DD-r2SCANH with spin-orbit coupling run on CaLaAl3O7 [P21] finished: calculated VBM–CBM gap = 7.67 eV
DFT (r2SCAN) run on TaMnGa6 [P4/mmm, no. 123] finished: density ρ = 8.85 g/cm³, formation energy ΔEcp relative to the most competing phases = 74 meV/atom, E_coh = 3.64 eV per atom, N(EF) = 0.20 per eV per atom
DFT (r2SCAN) run on Mg4InGa7Te16(120) slab [P-4, no. 81] finished: surface energy per unit area = 0.50 J/m²
DFT (r2SCAN) run on Sc2Zr3HgB8Bi [P3m1, no. 156] finished: atomic volume = 13.0 Å³ per atom